## Sn2InPd9 in P4/mmm
PET-OMat-S (machine-learned potential) results
atomic volume: 16.5 A^3/atom

## CAl4Br6O in R3m, constrained to the CAl4Cl6O lattice
HSEsol results
computed direct band gap: 2.982 eV